Calculated properties

crystal & space group & system & functional & remark & result \\
\hline
one Au atom on free-standing monolayer 1H-MoS2 with a 21.8° tilt boundary of pentagons and heptagons, with S-S bonds & - & - & HSE06+rVV10 on r2SCAN+rVV10 geometries & not checked against measurements; a trap on the path costs more to leave & penetration barrier through the sheet from the landing site 0.62 eV \\
ZnO & - & Ni$_{Zn}$ center, charge +1, spin 3/2, about C3v symmetry, nucleus: Ni with 4 O at 1.86 to 1.87 Å, part of the defect and with the most spin & HSE & transition-metal guests' couplings missed their lab check; much of the isotropic part may be the PAW potential's error; the orbital term is left out, and may be large & nickel-61 hyperfine coupling tensor eigenvalue closest to zero 72.9 MHz; intermediate-magnitude principal value of the ⁶¹Ni hyperfine tensor 72.9 MHz; largest-magnitude eigenvalue of the nickel-61 hyperfine coupling tensor 77.7 MHz; core-polarization contribution to the ⁶¹Ni isotropic hyperfine coupling constant 67.0 MHz \\
monoclinic HfO2 & P21/c & Zr on Hf's site, charge -1, spin 1/2, about C1 symmetry, nucleus: O with 3 Hf at 2.12 to 2.24 Å and 1 Zr at 2.25 Å, 2.25 Å from the atom with the most spin & PBEsol on HSE06 geometries & the sign means little, as η is near 1 & ¹⁷O NQCC -0.58 MHz \\
pristine NiAl(110) & - & surface Al atom (bonded to 6 Ni and 3 Al, and to C of the adsorbate; 0.1 Å below the adsorbate-free surface's top heavy atom) beside reacted hexafluorobutadiene (split into 2 × F (on Al) and C4F4 (on Al and Ni)), adsorbate coverage of 1.08 per nm² & PBEsol ΔSCF on r2SCAN+rVV10 geometries & its lab check passed, but had no case like this; its calibration, in a metal, may not carry over; other products may be lower & Fermi-referenced Al 2p3/2 XPS binding energy calibrated to a single measured peak 72.71 eV \\
Ru(0001), with a quarter layer of O in hcp hollows (2×2) & - & C atom (in C6H14NSi; bonded to H, N and 2 C; one of 2 alike) of reacted SiH3(NiPr2) (split into C6H14NSi (on O and Ru) and 3 × H (on Ru)), coverage 0.99 per nm² & r2SCAN ΔSCF on r2SCAN+rVV10 geometries & not checked against measurements; other products may be lower; the hole is probably overscreened in this small cell & core-level C 1s binding-energy shift (relative to C bonded to H, N and 2 C in gaseous SiH3(NiPr2), after adding the adsorbate-free surface's work function) -0.52 eV; final-state (screening) part of the C 1s shift (relative to C bonded to H, N and 2 C in gaseous SiH3(NiPr2), after adding the adsorbate-free surface's work function) -1.41 eV \\
SiO2 on the polar faces of 4H-SiC & - & interstitial H (charge 0; spin moment 1 μB; 0.3 Å into the amorphous SiO2 from the interface at the C face (000-1) of 4H-SiC; nearest its centre are H at 0.0 Å, C at 1.1 Å and O at 2.2 Å) in a stack & PBEsol on HSE06 geometries & atoms' shifts narrowly missed their lab check; one small model of the interface & defect-induced initial-state ΔE$_{B}$(C 1s) for one atom at a distance of 1.1 Å from the defect center -0.50 eV; defect-induced initial-state ΔE$_{B}$(O 1s) for one atom at a distance of 2.2 Å from the defect center 0.06 eV; defect-induced initial-state ΔE$_{B}$(O 1s) for one atom at a distance of 2.3 Å from the defect center 0.07 eV; defect-induced Si 2p core-level binding energy shift (initial-state approximation, single atom at 2.4 Å from the defect centre, 3rd highest in value of 3 groups there) -0.28 eV; initial-state Si 2p binding-energy shift caused by the defect (mean over 2 atoms 2.4 Å from the defect's centre, the 2nd highest in value of 3 sorts there) -0.18 eV; defect-induced ΔE$_{B}$(Si 2p) (initial state, one atom 2.4 Å from the defect center, highest of 3 distinct values there) 0.08 eV \\
the gas-phase reaction TaF4(OH) → TaF3(OH) + F & - & - & ωB97M(2)//PBE0-D3(BJ) & - & ΔH$_{diss}$(298 K) of the bond 580.1 kJ mol⁻¹ \\
low-density amorphous InGaZnO$_{4}$ (4.75 g/cm³) with one O atom replaced by N & - & O site with bonds to Ga (1.83, 1.85 Å) and Zn (1.90 Å) before defect formation, ε$_{F}$ at the CBM, μ = ½E(N$_{2}$) and ½E(O$_{2}$) & HISS & a learned potential made the glass; not checked against measurements, and a related check on crystals missed; a single hole may be bound too weakly; one site in one model & E^f (q = 0) 4.79 eV \\
aqueous cleavage of the Si-O bond of Si(OH)2(O⁻)-OSiH3 (a cluster model of SiO2 in an alkali) by water & - & microsolvated by 3 additional waters, in pure water, associative channel & r2SCAN-D4/SMD//B3LYP-D4 & this method missed its lab check & ΔG of the reactant complex vs. separated reactants (25 °C) -27.4 kJ mol⁻¹; Gibbs free energy change at 25 °C from the separated reactants to transition state 1 (Si-O bond-forming step) 25.0 kJ mol⁻¹; ΔG$_{IM}$ relative to the sum of the isolated reactants (adduct intermediate, T = 25 °C) 1.8 kJ mol⁻¹; Gibbs free energy of TS2 (Si–O bond cleavage) relative to the separated reactants at 25 °C 21.0 kJ mol⁻¹; G(product complex) − G(separated reactants) at 25 °C -29.3 kJ mol⁻¹ \\
Te-substituted anatase TiO$_{2}$ (3 Te on Ti sites per 8 formula units) & - & single SQS, zero stress, space group P1, ideal anatase axes with a ≤ b, single domain at 0 K and constant strain & r2SCAN+rVV10 with PBEsol's Born charges and ε∞ & this method missed its lab check; the anatase cell is partly reconstructed; the cell is polar, so this may be a frozen ferroelectric's response & c-axis relative permittivity between −1 and +1 MV/cm 48.7; induced polarization at 1 MV/cm in the stiffer direction along the c axis 4.03 μC/cm2; dielectric energy density at 1 MV/cm along the stiffer of the ±c directions 1.97 J/cm³; ΔP$_{c}$ at 1 MV/cm (E ∥ c, softer sense) 4.42 μC/cm2; electrostatic energy density stored under a field of 1 MV/cm applied in the softer sense of the c axis 2.26 J/cm³ \\
wurtzite AlN with Ca on 8.33% of the cation sites and Si on 8.33% of the cation sites & - & (0001) film at +3% biaxial strain, one quasi-random Al40Ca4Si4N48 cell, lowest unconstrained path found for polarization reversal in 48 formula units & r2SCAN+rVV10 & not checked against measurements & polarization reversal barrier 69.0 meV per formula unit \\
otherwise H-covered Si(001)-2×1 & - & band of the antisymmetric deformation of SiH3 bonded to Ge (mixed with the antisymmetric deformation of SiH3 bonded to Si; 2 modes per cell) at the reacting site after the step Si2H6(g) → SiH3* + SiH3* (at neighbouring atoms of two dimers in one row (bare Si and bare Ge)), 2.4 nm² cell & r2SCAN+rVV10 & the product may have lower forms & mean harmonic wavenumber weighted by IR intensity 933 cm⁻¹; harmonic frequency of the deuterated isotopologue (D replacing H) 668 cm⁻¹ \\